{"compound": "V5Si(0 1 0) slab", "space_group": "Cmmm, orthorhombic", "system": "film thickness 18.3 Å", "method": "r²SCAN", "surface energy per unit area [J/m²]": 3.1}
{"compound": "ordered Hf0.5Ti0.5SeTe", "space_group": "P3m1, trigonal", "system": "point defect Bi_Te (site 2 of 4), substitution level 1/12", "method": "PET-MAD-S 1.6 (machine-learned potential)", "remark": "doubtful: it includes the strain energy of another functional's geometry", "substitution energy E_sub [eV]": 1.3}